DFT results

G0W0+BSE predicts that cubic barium hexafluorostannate (BaSnF6) (Fm-3m, No. 225) ((111) plane strained biaxially by +0.8%) has a binding energy of the lowest direct exciton of 3.342 eV, an energy of the lowest bright exciton of 7.855 eV and a refractive index at 589 nm with excitons of 1.354.
HSE06+BSE predicts that alpha-carbon tetrafluoride (P = 6 GPa) has a binding energy of the lowest direct exciton of 3.393 eV, an energy of the lowest bright exciton of 10.30 eV and a refractive index at 589 nm with excitons of 1.416.
HSE06+BSE gives GaBr2I (C2/m) (at 6 GPa) a binding energy of the lowest direct exciton of 0.589 eV and a refractive index at 589 nm with excitons of 2.403.
HSE06+BSE predicts that orthorhombic ScB3N4 (Amm2, No. 38) (ordered Imm2 structure) has a binding energy of the lowest direct exciton of 0.421 eV, an energy of the lowest bright exciton of 1.426 eV and an onset of strong absorption (10 per μm) of 1.335 eV.
HSE06+BSE gives hexagonal CmCl3 (P6_3/m, No. 176) (remark: doubtful) a binding energy of the lowest direct exciton of 1.021 eV, an energy of the lowest bright exciton of 4.882 eV and a refractive index at 589 nm with excitons of 2.015.
G0W0+BSE predicts that orthorhombic Li8SnGeO8 (Amm2, No. 38) has a binding energy of the lowest direct exciton of 1.315 eV, an energy of the lowest bright exciton of 4.858 eV and a refractive index at 589 nm with excitons of 1.739.
HSE06+BSE predicts that monoclinic calcium pyroniobate (Ca2Nb2O7) (C2/m, No. 12) ((001) plane strained biaxially by -1%) has a binding energy of the lowest direct exciton of 1.558 eV, an energy of the lowest bright exciton of 4.338 eV and a refractive index at 589 nm with excitons of 1.977. When unstrained Ca2Nb2O7 (P21) is measured, the refractive index is 1.97 (single crystal, least principal value).
HSE06+BSE predicts that triclinic C2H6N10S2 (P-1, No. 2) ((001) plane strained biaxially by +0.5%) has a binding energy of the lowest direct exciton of 1.347 eV and an energy of the lowest bright exciton of 2.159 eV.
G0W0+BSE gives triclinic C10H6Cl6N2O2 (P-1, No. 2) a binding energy of the lowest direct exciton of 1.229 eV, an energy of the lowest bright exciton of 3.786 eV and a refractive index at 589 nm with excitons of 1.841.
G0W0+BSE predicts that monoclinic C7H3F2N (P2_1/m, No. 11) has a binding energy of the lowest direct exciton of 1.704 eV, an energy of the lowest bright exciton of 4.320 eV and a refractive index at 589 nm with excitons of 1.696.
HSE06+BSE predicts that C6H8O4 (P1) (at 4 GPa) has a binding energy of the lowest direct exciton of 2.099 eV and a refractive index at 589 nm with excitons of 1.768.
HSE06+BSE predicts that orthorhombic potassium peroxide (KO) (Cmce, No. 64) has a binding energy of the lowest direct exciton of 2.573 eV and an energy of the lowest bright exciton of 3.161 eV.
HSE06+BSE gives tetragonal AgAlGeS4 (I-4, No. 82) (uniaxially strained by +1% along [001]) a binding energy of the lowest direct exciton of 0.440 eV, a reflectance at 589 nm of 19.64 % and a refractive index at 589 nm of 2.592.
HSE06+BSE gives trigonal Sr2CN2Cl2 (P-3m1, No. 164) a binding energy of the lowest direct exciton of 1.412 eV and a refractive index at 589 nm with excitons of 1.788.
HSE06+BSE gives hexagonal xenon (Xe) (P6_3/mmc, No. 194) (P = 2 GPa) a binding energy of the lowest direct exciton of 0.751 eV, an energy of the lowest bright exciton of 6.778 eV and a refractive index at 589 nm with excitons of 1.789. Experimentally, Xe (solid, Fm-3m) at ambient pressure has an exciton binding energy of 1 eV (Γ(3/2) exciton series, VUV absorption exciton series) and a refractive index of 1.485 (at 589 nm, 80 K).
HSE06+BSE gives Ag2VPO6 (C2/m) a binding energy of the lowest direct exciton of 0.938 eV and an energy of the lowest bright exciton of 2.890 eV.